DFT results

At the r2SCAN level, Co5Ni6Rh (space group Cmmm) shows a mean Bader atomic volume of cobalt of 10.5 Å³, a mean Bader atomic volume of nickel of 10.8 Å³ and a mean Bader atomic volume of rhodium of 14.4 Å³.
At the r2SCAN+rVV10 level, Sr$_{2}$CaScSe$_{4}$ (space group P2/m) shows a net magnetic moment μ of 0.0 μ_B/atom.
At the r2SCAN+rVV10 level, Cs$_{2}$NaAmBr$_{6}$ (space group Fm$\bar{3}$m) shows a ΔE$_{f}$ of -2.0 eV per atom.
At the r2SCAN level, Pd$_{2}$Cu$_{2}$Au$_{7}$ (space group Immm) shows a N(E$_{F}$) of 0.31 per eV per atom.
At the r2SCAN level, Ac$_{2}$MgGa$_{7}$ (space group P$\bar{4}$m2) shows a number of electrons in occupied 6d states per Ac atom of 2.2, a DOS-weighted average of E − E$_{F}$ over occupied Ac 6d states of -3.14 eV, a number of electrons in occupied 5f states per Ac atom of 0.4, a DOS-weighted average of E − E$_{F}$ over occupied Ac 5f states of -3.21 eV, a number of electrons in occupied 4s states per Ga atom of 1.0 and a DOS-weighted average of E − E$_{F}$ over occupied Ga 4s states of -6.88 eV.
At the r2SCAN+U shifted to the HSE06 gap level, Y$_{3}$FeO$_{6}$ (space group Cmc2$_{1}$) shows a long-wavelength limit of the optical refractive index n$_{∞}$ of 1.96, a high-frequency dielectric constant ε$_{∞}$ of 3.84, an index of refraction at 589 nm of 2.00, a birefringence in the long-wavelength limit of 0.040, a birefringence value (Δn) at λ = 589 nm of 0.044 and a V$_{d}$ of 35.
According to r2SCAN, La$_{2}$Pd$_{4}$AgP$_{3}$ (space group P$\bar{4}$m2) has an imaginary dielectric function ε$_{2}$ (interband only) at 3 eV of 13 and an imaginary dielectric function ε$_{2}$ (interband only) at 5 eV of 7.5.
According to r2SCAN, CuMgPt$_{2}$O$_{6}$ (space group Cmmm) has a volume per atom of 11 Å3/atom.
According to r2SCAN + SOC, LiBaF$_{3}$ (lithium barium fluoride) (space group Pm$\bar{3}$m) has an energy separation between the VBM and the split-off band of 0.14 eV, a magnitude of the valence-band spin splitting of 0.00 meV, a valence-band spin-splitting coefficient α of 0.00 eV Å, a spin splitting Δ$_{CB}$ of 0.00 meV and a conduction-band spin-splitting coefficient α of 0.00 eV Å.
At the r2SCAN+U+rVV10 level, Ag$_{6}$CuCl$_{8}$ (space group P$\bar{1}$) shows a net magnetic moment μ of 0.0 μ_B/atom.
According to r2SCAN+U, NaMnF$_{3}$ (sodium manganese trifluoride) (space group R3c) has a largest sphere-integrated spin magnetic moment of 4.24 Bohr magnetons, an average spin splitting in the highest 1 eV of occupied states of 0.005 eV, an average spin splitting in the lowest 1 eV of unoccupied states of 0.006 eV and an energy change from the most favourable altermagnetic order to the most favourable competing order of 7.0 meV per magnetic atom.
At the r2SCAN level, NbPdPtAl (space group P4mm) shows a bare Drude plasma energy of 5.70 eV, a smallest principal value of unscreened ħω_p of 4.75 eV, a lowest-energy plasmon of 16.91 eV, a plasmonic quality factor −ε$_{1}$/ε$_{2}$ at 633 nm of 0.26, a solar absorptivity of the opaque material of 40 % and a light transmittance τ$_{v}$ of a 10 nm layer of 31 %.
According to r2SCAN+U, InPu$_{2}$F$_{8}$ (space group Cm) has a mean Bader atomic volume of indium of 26.8 Å³, a mean Bader atomic volume of plutonium of 16.1 Å³ and a mean Bader atomic volume of fluorine of 14.3 Å³.
At the r2SCAN level, Ba$_{3}$LaAg$_{4}$ (space group Pm) shows a d$_{NN}$(Ag–Ag) of 2.96 Å, a NN La–Ag separation of 3.18 Å and a NN Ba–Ag separation of 3.37 Å.
According to r2SCAN+rVV10, C$_{16}$H$_{4}$F$_{10}$N$_{4}$ (space group P$\bar{1}$) has an elastic tensor component C$_{11}$ of 22.7 GPa, an elastic tensor component C$_{12}$ of 14.6 GPa, an elastic tensor component C$_{13}$ of 10.1 GPa, an elastic tensor component C$_{22}$ of 29.8 GPa, an elastic tensor component C$_{23}$ of 10.9 GPa and an elastic tensor component C$_{33}$ of 28.6 GPa.
According to r2SCAN+rVV10, Zr$_{3}$BiTe (space group P2$_{1}$/m) has an imaginary dielectric function ε$_{2}$ (interband only) at 0.5 eV of 45, an imaginary dielectric function ε$_{2}$ (interband only) at 0.75 eV of 36, an imaginary dielectric function ε$_{2}$ (interband only) at 1 eV of 30, an imaginary dielectric function ε$_{2}$ (interband only) at 1.25 eV of 25, an imaginary dielectric function ε$_{2}$ (interband only) at 1.5 eV of 22 and an imaginary dielectric function ε$_{2}$ (interband only) at 2 eV of 16.